DFT results

[r²SCAN] Zr2Mo3Ir (#194): Drude plasma energy ħΩ_p = 4.11 eV, rms electron group velocity at E_F = 3.69 ×10⁵ m/s, ρ_0 × λ = 11.6 ×10⁻¹⁶ Ω m², minimum plasma frequency = 4.03 eV, largest principal plasma frequency = 4.27 eV, best-axis ρλ = 10.1 ×10⁻¹⁶ Ω m²
[r2SCAN+U] Tl2NiInF6 (#225): local magnetic moment on Ni = 1.66 μ_B, local magnetic moment on In = -0.16 μ_B